r2SCAN+rVV10 predicts that the reaction SiH2(NEt2)2 → SiH(NEt2)2* + H* (SiH2(NEt2)2 = bis(diethylamino)silane) at a full inhibitor layer of butanethiol (bound by BuSH → C4H9S* + ½ H2; 5.7 per nm²), less one molecule per cell, on clean (0001) surface of ruthenium (surface cell area 1.57 nm²) (remark: an unconfirmed saddle) has a Bader net atomic charge of the reacting Ru at the saddle point of -0.27 e, a Bader net atomic charge of the reacting Si at the saddle point of 2.33 e and a Bader net atomic charge of the reacting H at the saddle point of -0.18 e.